DFT results

FeGa<sub>4</sub> (space group P4/mmm); r2SCAN meta-GGA; theoretical density: 6.37 g/cm3; energy above the lowest-energy combination of other phases: 124 meV/atom; atomisation energy per atom: 3.16 eV atom⁻¹; electronic DOS g(E<sub>F</sub>): 0.34 per eV per atom
MnGa<sub>15</sub>As<sub>15</sub>Te (space group R3m); r2SCAN meta-GGA; theoretical density: 5.25 g/cm3; energy above the lowest-energy combination of other phases: 27 meV/atom; atomisation energy per atom: 3.28 eV atom⁻¹
CsPa3O2N4 (space group C2/m); r²SCAN+rVV10; theoretical density: 8.52 g/cm3; atomisation energy per atom: 6.98 eV atom⁻¹
Ti2W3O13 (space group C2221); r²SCAN+U; theoretical density: 5.92 g/cm3; energy above the lowest-energy combination of other phases: 117 meV/atom; electronic DOS g(E<sub>F</sub>): 0.10 per eV per atom
Hf<sub>2</sub>NbN<sub>3</sub> (space group Cmcm); r2SCAN meta-GGA; theoretical density: 11.99 g/cm3; energy above the lowest-energy combination of other phases: 58 meV/atom; atomisation energy per atom: 7.29 eV atom⁻¹; electronic DOS g(E<sub>F</sub>): 0.29 per eV per atom
CsSc6Mg6B18 (space group P-62m); r²SCAN+rVV10; theoretical density: 2.71 g/cm3; energy above the lowest-energy combination of other phases: 48 meV/atom; atomisation energy per atom: 5.39 eV atom⁻¹; electronic DOS g(E<sub>F</sub>): 0.28 per eV per atom
CoMnS<sub>2</sub> (space group I-42d); r2SCAN meta-GGA; theoretical density: 3.80 g/cm3; energy above the lowest-energy combination of other phases: 7 meV/atom; atomisation energy per atom: 4.27 eV atom⁻¹
OsSeS (space group P213); r²SCAN+rVV10; theoretical density: 10.29 g/cm3; energy above the lowest-energy combination of other phases: 19 meV/atom; atomisation energy per atom: 5.18 eV atom⁻¹